Calculated properties

a mean-field microkinetic model on rev-vdW-DF2 (worse than guessing on published processes) gives the thermal ALD cycle IrF6 / purge / H2 / purge for Ir on Ir(100) (doses: 10 Pa for 2 s then 100 Pa for 10 s, with 5 s purges) (remark: this model missed its lab check; whether it grows is reversed if a metal atom can join or leave the film with one halogen; no growth of Ir; that may be false, as this functional puts deposition too far uphill) a net number of Ir atoms deposited per unit area per cycle at 100 °C of 0.00 atoms/nm², a net number of Ir atoms deposited per unit area per cycle at 200 °C of 0.00 atoms/nm² and a net number of Ir atoms deposited per unit area per cycle at 300 °C of 0.00 atoms/nm².